First-principles data

formula	symmetry	functional	remark	result
Al₀.₉P₀.₁O₁.₆/Ge insulator-semiconductor interface	-	r2SCAN meta-GGA	a learned potential made the glass; this method failed its lab check	density of the insulating layer 2.654 g/cm3; relative permittivity of the insulating film at optical frequencies 2.449
Au₈GeSb₂	#12	r2SCAN meta-GGA	-	V_zz(Ge) 1.86 ×10²¹ V/m²